Computed values

Calculations on β-Ti3Au (Pm-3n) with r²SCAN0 yield a formation enthalpy of -0.34 eV per atom. Calculations on K2AgCoF6 (No. 12) with r²SCAN+U yield a formation enthalpy of -2.38 eV per atom.